First-principles data

amorphous Al2O3 with 7.2 OH per 100 Å² of surface, reaction C7H18NO3Si* + H* → C7H19NO3Si at a full inhibitor layer of (3-aminopropyl)triethoxysilane (bound by APTES + H* → SiC7H18NO2* + C2H6O; 0.9 per nm²), 1.11 nm² cell
functional: transition-state theory on ωB97M-V//r2SCAN+rVV10
remark: r2SCAN+rVV10 missed its lab check on layers' densities and losses; one patch of a glass that a learned potential made; the slab has a lower form
log10 of the net rate per site in s⁻¹, ignoring competing reactions (150 °C): -10.5
log10 of the net rate per site in s⁻¹, ignoring competing reactions (250 °C): -4.4
log10 of the net rate per site in s⁻¹, ignoring competing reactions (350 °C): -0.4
log10 of the net rate per site in s⁻¹, ignoring competing reactions (450 °C): 2.5

OH-covered wurtzite CoO(0001) (5.7 bridging OH/nm²) as a model for the native oxide on Co, reaction Ru(acac)2(CO)2 → RuC12H14O6* (in which the surface's O-H bond parts; Ru(acac)2(CO)2 = bis(acetylacetonato)dicarbonylruthenium), 1.40 nm² cell, gas at 10 Pa
functional: transition-state theory on rev-vdW-DF2//r2SCAN+rVV10
remark: this method missed its lab check on sticking probabilities; a lower, reacted state exists; the product can fall back, so it assumes a further step that takes 1 s; this method nearly closes the oxide's gap
log10 of the net rate per site in s⁻¹, ignoring competing reactions (150 °C): -4.7
log10 of the net rate per site in s⁻¹, ignoring competing reactions (250 °C): -5.9
log10 of the net rate per site in s⁻¹, ignoring competing reactions (350 °C): -7.6
log10 of the net rate per site in s⁻¹, ignoring competing reactions (450 °C): -8.8

clean TiN(100) surface, reaction [C4H7O2]* + Ru(EtCp)2 → EtCp* + [C4H7O2]Ru(EtCp)* (Ru(EtCp)2 = bis(ethylcyclopentadienyl)ruthenium) at a full inhibitor layer of butanoic acid (bound by nPrCOOH → C4H7O2* + ½ H2; 5.6 per nm²), less one molecule per cell,, 1.78 nm² cell, gas at 10 Pa
functional: transition-state theory on r2SCAN+rVV10
remark: not checked against measurements; a lower path may exist; from a constrained structure, not a true saddle; the final products' energy is unknown; with estimated vibrations
log10 of the net rate per site in s⁻¹, ignoring competing reactions (150 °C): -59.4
log10 of the net rate per site in s⁻¹, ignoring competing reactions (250 °C): -48.2
log10 of the net rate per site in s⁻¹, ignoring competing reactions (350 °C): -40.6

pristine Mo(110), reaction MoCl5 → MoCl4* + Cl* at a full inhibitor layer of pinacolborane (bound by HBpin → BC6H12O2* + ½ H2; 2.6 per nm²), less one molecule per cell,, 1.54 nm² cell, gas at 10 Pa
functional: transition-state theory on r2SCAN+rVV10
remark: not checked against measurements; an upper limit; other bonds change too; with estimated vibrations
log10 of the net rate per site in s⁻¹, ignoring competing reactions (250 °C): 4.1
log10 of the net rate per site in s⁻¹, ignoring competing reactions (400 °C): 4.1
log10 of the net rate per site in s⁻¹, ignoring competing reactions (550 °C): 4.0

amorphous HfO2 with 6.7 OH per 100 Å² of surface, reaction O-H* + InMe3 → O-InMe2* + CH4 (InMe3 = trimethylindium) at a full inhibitor layer of aniline (bound by aniline + OH* → C6H6N* + H2O; 4.2 per nm²), less one molecule per cell,, 1.19 nm² cell, gas at 10 Pa
functional: transition-state theory on ωB97M-V//r2SCAN+rVV10
remark: not checked against measurements; one patch of a glass that a learned potential made; with estimated vibrations
log10 of the net rate per site in s⁻¹, ignoring competing reactions (150 °C): 1.7
log10 of the net rate per site in s⁻¹, ignoring competing reactions (250 °C): 0.9
log10 of the net rate per site in s⁻¹, ignoring competing reactions (350 °C): 0.3

bare Cu(111), reaction Ta(NtBu)(NMe2)3 → Ta(NtBu)(NMe2)2* + NMe2* (Ta(NtBu)(NMe2)3 = (tert-butylimido)tris(dimethylamido)tantalum), 1.48 nm² cell, gas at 10 Pa
functional: transition-state theory on rev-vdW-DF2//r2SCAN+rVV10
remark: this method missed its lab check on sticking probabilities; the product can fall back, so it assumes a further step that takes 1 s
log10 of the net rate per site in s⁻¹, ignoring competing reactions (150 °C): -0.7
log10 of the net rate per site in s⁻¹, ignoring competing reactions (250 °C): -3.6
log10 of the net rate per site in s⁻¹, ignoring competing reactions (350 °C): -5.6
log10 of the net rate per site in s⁻¹, ignoring competing reactions (450 °C): -7.0

pristine Ru(0001), reaction HfCp2Me2 → Hf(C5H5)Me2* + C5H5* (HfCp2Me2 = bis(cyclopentadienyl)dimethylhafnium) at a full inhibitor layer of acetic acid (bound by AcOH → C2H3O2* + ½ H2; 7.6 per nm²), less one molecule per cell,, 1.57 nm² cell, gas at 10 Pa
functional: transition-state theory on rev-vdW-DF2//r2SCAN+rVV10
remark: not checked against measurements; a surface atom is drawn up, over an unknown barrier; from a constrained structure, not a true saddle; its electronic state is in doubt; the final products' energy is unknown; with estimated vibrations
log10 of the net rate per site in s⁻¹, ignoring competing reactions (150 °C): -73.5
log10 of the net rate per site in s⁻¹, ignoring competing reactions (250 °C): -60.1
log10 of the net rate per site in s⁻¹, ignoring competing reactions (350 °C): -51.0

Si(100)-(2×1), with one H on each dimer atom, carrying the product of Ru(PhEt)(Et-chd) → Ru(PhEt)* + Et-chd, reaction RuH(PhEt)* + H2 → RuH(H2)* + PhEt, 1.18 nm² cell, gas at 10 Pa
functional: transition-state theory on rev-vdW-DF2//r2SCAN+rVV10
remark: not checked against measurements; a lower path may exist; the adsorbed product is no minimum; the precursor's own reaction is doubtful; the products lie above the transition state
log10 of the net rate per site in s⁻¹, ignoring competing reactions (150 °C): -12.4
log10 of the net rate per site in s⁻¹, ignoring competing reactions (250 °C): -8.5
log10 of the net rate per site in s⁻¹, ignoring competing reactions (350 °C): -6.0
log10 of the net rate per site in s⁻¹, ignoring competing reactions (450 °C): -4.4

bare W(110), reaction MoCl5 → MoCl4* + Cl* at a full inhibitor layer of phenol (bound by phenol → C6H5O* + ½ H2; 2.7 per nm²), 1.48 nm² cell, gas at 10 Pa
functional: transition-state theory on r2SCAN+rVV10
remark: not checked against measurements; a higher saddle may lie on the way; other bonds change too; the inhibitors move aside, over an unknown barrier; the product can fall back, so it assumes a further step that takes 1 s; with estimated vibrations
log10 of the net rate per site in s⁻¹, ignoring competing reactions (250 °C): 0.4
log10 of the net rate per site in s⁻¹, ignoring competing reactions (400 °C): 0.5
log10 of the net rate per site in s⁻¹, ignoring competing reactions (550 °C): -1.3

non-crystalline Si3N4 with 4.3 surface NH2 and 4.3 surface NH per square nanometer, reaction N-H* + MoO2Cl2 → N-MoO2Cl* + HCl at a full inhibitor layer of octylphosphonic acid (bound by OctPO3H2 + NH2* → PC8H18O3* + NH3; 4.3 per nm²), 1.16 nm² cell, gas at 10 Pa
functional: transition-state theory on HSE06-D3(BJ)//r2SCAN+rVV10
remark: not checked against measurements; from a constrained structure, not a true saddle; its edge-sharing tetrahedra may be unusually reactive; one patch of a glass that a learned potential made; other bonds change too; the slab has a lower form; the true top may be higher; with estimated vibrations
log10 of the net rate per site in s⁻¹, ignoring competing reactions (250 °C): -12.1
log10 of the net rate per site in s⁻¹, ignoring competing reactions (400 °C): -9.4
log10 of the net rate per site in s⁻¹, ignoring competing reactions (550 °C): -7.7

α-cristobalite SiO2(101) with 4.9 single silanols per nm², reaction O-H* + HfCl4 → O-HfCl3* + HCl at a full inhibitor layer of (dimethylamino)trimethylsilane (bound by SiMe3(NMe2) + H* → SiC3H9* + C2H7N; 2.5 per nm²), less one molecule per cell,, 1.63 nm² cell, gas at 10 Pa
functional: transition-state theory on r2SCAN+rVV10
remark: not checked against measurements; from a constrained structure, not a true saddle; with estimated vibrations
log10 of the net rate per site in s⁻¹, ignoring competing reactions (150 °C): 4.1
log10 of the net rate per site in s⁻¹, ignoring competing reactions (250 °C): 3.8
log10 of the net rate per site in s⁻¹, ignoring competing reactions (350 °C): 3.3

amorphous InGaZnO4 with 6.9 OH per nm², reaction O-H* + MoOCl4 → O-MoOCl3* + HCl, 1.16 nm² cell, gas at 10 Pa
functional: transition-state theory on r2SCAN+rVV10
remark: this method missed its lab check on sticking probabilities; a higher saddle may lie on the way; an unconfirmed saddle; from a constrained structure, not a true saddle; includes a rearrangement of the surface; one patch of a glass that a learned potential made; other bonds change too; the adsorbed molecule has a nearly broken bond; the slab has a lower form; with estimated vibrations
log10 of the net rate per site in s⁻¹, ignoring competing reactions (150 °C): -5.9
log10 of the net rate per site in s⁻¹, ignoring competing reactions (250 °C): -2.1
log10 of the net rate per site in s⁻¹, ignoring competing reactions (350 °C): 0.4
log10 of the net rate per site in s⁻¹, ignoring competing reactions (450 °C): 2.2

bare Si-Co-Si-terminated CoSi2(111) surface, reaction Hf(NMe2)4 → Hf(NMe2)3* + NMe2* (Hf(NMe2)4 = tetrakis(dimethylamido)hafnium) at a full inhibitor layer of (dimethylamino)trimethylsilane (bound by SiMe3(NMe2) → SiC5H14N* + H*; 2.7 per nm²), 1.10 nm² cell, gas at 10 Pa
functional: transition-state theory on optB88-vdW//r2SCAN+rVV10
remark: not checked against measurements; a surface atom is drawn up, over an unknown barrier; from a constrained structure, not a true saddle; the final products' energy is unknown; with estimated vibrations
log10 of the net rate per site in s⁻¹, ignoring competing reactions (150 °C): -48.7
log10 of the net rate per site in s⁻¹, ignoring competing reactions (250 °C): -40.9
log10 of the net rate per site in s⁻¹, ignoring competing reactions (350 °C): -35.5

amorphous MoO3 with 4.1 OH per nm² (a model of molybdenum's native oxide), reaction C4H10O3P* + H2O → BuPO3H2 + OH* at a full inhibitor layer of butylphosphonic acid (bound by BuPO3H2 + OH* → PC4H10O3* + H2O; 3.4 per nm²), 1.46 nm² cell, gas at 10 Pa
functional: transition-state theory on rev-vdW-DF2//r2SCAN+rVV10
remark: r2SCAN+rVV10 missed its lab check on layers' densities and losses; from a constrained structure, not a true saddle; one patch of a glass that a learned potential made; with estimated vibrations
log10 of the net rate per site in s⁻¹, ignoring competing reactions (150 °C): -8.3
log10 of the net rate per site in s⁻¹, ignoring competing reactions (250 °C): -6.1
log10 of the net rate per site in s⁻¹, ignoring competing reactions (350 °C): -4.6
log10 of the net rate per site in s⁻¹, ignoring competing reactions (450 °C): -3.5

disordered RuO2 layer on Ru(0001), with 3.8 OH per nm² (a model of ruthenium's native oxide), reaction C2H3O2* + H2O → AcOH + OH* at a full inhibitor layer of acetic acid (bound by AcOH + OH* → C2H3O2* + H2O; 3.8 per nm²), 1.57 nm² cell, gas at 10 Pa
functional: transition-state theory on rev-vdW-DF2//r2SCAN+rVV10
remark: r2SCAN+rVV10 missed its lab check on layers' densities and losses; a structure isn't fully relaxed; its electronic state is in doubt; one patch of a glass that a learned potential made; other bonds change too; the loss may only thin the layer; with estimated vibrations
log10 of the net rate per site in s⁻¹, ignoring competing reactions (150 °C): -4.0
log10 of the net rate per site in s⁻¹, ignoring competing reactions (250 °C): -1.9
log10 of the net rate per site in s⁻¹, ignoring competing reactions (350 °C): -0.6
log10 of the net rate per site in s⁻¹, ignoring competing reactions (450 °C): 0.2

amorphous WO3 with 4.1 OH per nm² (a model of tungsten's native oxide), carrying the product of O-H* + Ru(acac)2(CO)2 → O-Ru(acac)(CO)2* + Hacac, reaction Ru(acac)(CO)2* + H2 → RuH(CO)2* + Hacac, 1.46 nm² cell, gas at 10 Pa
functional: transition-state theory on HSE06-D3(BJ)//r2SCAN+rVV10
remark: not checked against measurements; a lower path may exist; one patch of a glass that a learned potential made; the precursor's own reaction is doubtful
log10 of the net rate per site in s⁻¹, ignoring competing reactions (150 °C): -12.4
log10 of the net rate per site in s⁻¹, ignoring competing reactions (250 °C): -9.6
log10 of the net rate per site in s⁻¹, ignoring competing reactions (350 °C): -7.7
log10 of the net rate per site in s⁻¹, ignoring competing reactions (450 °C): -6.4

bare cubic TaN(100), distorted, reaction [C2H3O2]* + Ta(NMe2)5 → NMe2* + [C2H3O2]Ta(NMe2)4* (Ta(NMe2)5 = pentakis(dimethylamido)tantalum) at a full inhibitor layer of acetic acid (bound by AcOH → C2H3O2* + ½ H2; 5.2 per nm²), 1.54 nm² cell, gas at 10 Pa
functional: transition-state theory on rev-vdW-DF2//r2SCAN+rVV10
remark: not checked against measurements; a structure isn't fully relaxed; from a constrained structure, not a true saddle; its electronic state is in doubt; the final products' energy is unknown; the ideal slab's distortion is peculiar to this cell; with estimated vibrations
log10 of the net rate per site in s⁻¹, ignoring competing reactions (150 °C): -53.1
log10 of the net rate per site in s⁻¹, ignoring competing reactions (250 °C): -44.1
log10 of the net rate per site in s⁻¹, ignoring competing reactions (350 °C): -37.9